Calculated properties

Calculations on H/Rh(211) (stepped surface) (1.4 H atoms per nm², energetically preferred site) with BEEF-vdW on rescaled rev-vdW-DF2 geometries (remark: the same calculation in rev-vdW-DF2 missed its lab check on pure metals) yield an Ead of H with μ_H = ½ E(H2) (gas-phase molecule, Ead < 0 exothermic) of -0.38 eV. Calculations on a Mo substitutional on Ti (MoTi) in tetragonal strontium titanium oxide (total magnetization (μB): 0 for q = +2, 1 for q = +1) with DD-r2SCAN (remark: the carrier changes its orbital on the way; depends on the cell's size; may include a distortion of the host itself; such barriers missed their lab check, and real ones can be far lower) yield a nonradiative electron capture barrier in the Marcus approximation, charge state +2 before capture of 0.00 eV, a classical barrier for hole capture at charge state +1 (configuration-coordinate diagram) of 0.78 eV and a ΔEb for h⁺ capture (Marcus), initial charge state +1 of 0.75 eV. Calculations on a bilayer of GaSe-type Ga2SSe (S-Ga-Ga-Se from the bottom) on HfS2 midway between AbC AccA and AbC BaaB stacking (atomic planes listed from the bottom, A/B/C for anions, layers strained to share one in-plane unit cell) with HSE06-D3(BJ) on r2SCAN+rVV10 geometries (remark: not checked against measurements; sensitive to the layer spacing, which this method didn't relax) yield an energy relative to AbC AccA stacking of 23.94 meV per unit cell. Calculations on the reaction Te(C2H5)2(g) → TeC2H5* + C2H5* (dissociative adsorption) at the two atoms of one dimer (bare As and bare As) on GaAs (001) (clean, c(4x4) beta reconstruction) (middle dimer in its block, cell area 1.28 nm²) with r2SCAN+rVV10 yield a ZPE correction to the activation barrier, relative to the adsorbed state of -0.16 eV, a difference in zero-point energy between the transition state and the separated reactants of -0.15 eV, a ZPE shift of the initial-state adsorption energy (before reaction) of 0.01 eV and a ΔE_ZPE of the product state, referenced to the separated reactants of 0.00 eV. Calculations on 5-atom Mo nanocluster on adsorbate-free beta-Si3N4(0001) (lowest-energy isomer identified, without surface reaction) with GGA-PBEsol (remark: the same calculation in r2SCAN+rVV10 missed its lab check; an atom lies within the surface; includes a change of depth between the clusters; the surface is metastable, as it has a lower form) yield a splitting energy into 3-atom + 2-atom adsorbed clusters of -1.79 eV. Calculations on dissolved Co in TiSi2 (space group Cmcm) (rich limits set by the pure elements or spontaneous vacancies, ignoring other compounds) with optB86b-vdW on r2SCAN geometries (remark: the same calculation in r2SCAN missed its lab check; this route is in doubt) yield a Q (V_Ti mechanism, equilibrium, Ti-rich, from the most stable site) of 9.86 eV and a Si-rich equilibrium activation enthalpy of diffusion via V_Ti, with its most stable site as the zero of energy of 5.79 eV. Calculations on the reaction of gaseous SiH(N(CH3)2)3 with Si2H6 to give SiH2(N(CH3)2)2 and CH3N(CH3)SiH2SiH3 with ωB97M-V//ωB97X-D3(BJ) yield an Eckart tunnelling correction κ for the highest-energy TS at 100 °C of 1, an Eckart tunnelling correction κ for the highest-energy TS at 200 °C of 1, an Eckart tunnelling correction κ for the highest-energy TS at 300 °C of 1 and an Eckart tunnelling correction κ for the highest-energy TS at 400 °C of 1. Calculations on CH3OH* → CH2OH* + H* on Ir(111) already carrying 7.8 × 10¹⁴ CO/cm² (simulation cell of 1.03 nm² in the surface plane) with r2SCAN+rVV10//rev-vdW-DF2 (remark: not checked against measurements; the layer rearranges into a higher form than its reference, and a lower one may exist) yield a reaction energy at infinite separation of the adsorbed species of -0.09 eV. Calculations on Fe on Mg's site in MgO (space group Fm-3m) (net spin 4 μB at charge 0 and 3 μB at charge -1) with DD-r2SCAN (remark: such values missed their lab check) yield a vertical optical transition energy for electron ionization at q = -1 of 2.47 eV and a photon energy of vertical emission on hole capture at charge -1, if radiative of 6.15 eV. Calculations on a C atom (bonded to 3 C and Ru; one of 2 alike) of intact adsorbed Ru(EtCp)2 on hydroxylated (-111) surface of monoclinic ZrO2 with 4.5 bridging OH groups per nm² (surface coverage 0.75 nm⁻²) with PBEsol ΔSCF on r2SCAN+rVV10 geometries (remark: not checked against measurements) yield a core-level C 1s binding-energy shift (relative to C bonded to 3 C and Ru in gaseous Ru(EtCp)2) of -0.43 eV. With r2SCAN-D4//ωB97X-D3(BJ), we obtain for the gas-phase ligand-exchange reaction WCl5 + Ga(CH3)3 → W(CH3)Cl4 + Ga(CH3)2Cl (remark: not checked against measurements; strong spin-orbit coupling is left out) a ΔH_rxn at 298 K of -56.2 kJ mol⁻¹. Calculations on the aqueous oxidation of the Si-P bond of SiH2(OH)-PH2 (a cluster model of phosphorus-doped silicon) by ClO⁻ (3 extra explicit H2O, [etchant] = 1 M, multistep oxidation pathway) with DLPNO-CCSD(T)/CBS//B3LYP-D4 plus ωB97M-V/SMD solvation (remark: this method missed its lab check; only the oxidant's O transfer was searched, and its Cl transfer may be much faster) yield an overall free-energy barrier ΔG‡ (25 °C, largest climb from the reactants or any earlier minimum) of 43.1 kJ mol⁻¹ and a common logarithm of the transition-state theory (TST) rate per bond per second in 1 molar etchant at 25 °C of 5.2. Calculations on one H2 molecule on free-standing monolayer 1H-MoSe2 with a vacancy of one Mo and three of its Se neighbours (cut from the upper face) with RPBE-D3(0) on r2SCAN+rVV10 geometries (remark: r2SCAN+rVV10 missed its lab check on the few such cases measured; the defect has reconstructed, with an atom moved to another site; the molecule can also react with the sheet) yield a ΔE_ads for physisorption on the top side, negative when bound of -0.086 eV. With rev-vdW-DF2, we obtain for the reaction Al(Me-amd)I* → AlI* + Me-amd* on Al/Cu-terminated θ-CuAl2(101) (Me-amd: N,N'-dimethylacetamidinate) a r(Al···N) of the scissile bond in the transition structure of 2.78 angstrom, an abs(ν_imag) at the TS, rigid slab of 93 cm-1, a net charge on the adsorbate at the saddle point (Bader partitioning) of -0.48 e and a ZPVE correction to the forward barrier height of 0.01 eV. Calculations on the symmetric [1-210]-tilt grain boundary on (10-11) in hcp Ru (stretched perpendicular to the GB plane at 0 K, in-plane lattice parameters fixed, bicrystal of 28 sites, 2.7 Å minimum width, GBs 14 Å apart, energy cutoff of 450 eV, strain measured from the undoped bicrystal length, tension taken as positive) with RPBE (remark: not fully relaxed) yield a normal stress at 14.25% strain of 24.7 GPa and a normal stress at 15% strain of 22.2 GPa. With HSE, we obtain for substitutional Al paired with substitutional C (AlGe–CGe) in diamond-cubic germanium (minimum-energy configuration at every charge state) a change in defect formation energy at -1.5% volumetric strain under hydrostatic deformation, charge state -1, Fermi level at the VBM of -188 meV, a change in defect formation energy at +1.5% volumetric strain under hydrostatic deformation, charge state -1, Fermi level at the VBM of 179 meV, a formation energy relative to the unstrained crystal at -2% biaxial strain in the (001) plane, most stable orientation, defect charge -1, Fermi energy at the valence band edge of -439 meV, a formation energy relative to the unstrained crystal at +2% biaxial strain in the (001) plane, most stable orientation, defect charge -1, Fermi energy at the valence band edge of 123 meV, a strain-induced shift in formation energy for the lowest-energy defect orientation, uniaxial stress along [110], -1% strain, q = -1, EF = E_VBM of -149 meV and a strain-induced shift in formation energy for the lowest-energy defect orientation, uniaxial stress along [110], +1% strain, q = -1, EF = E_VBM of 32 meV.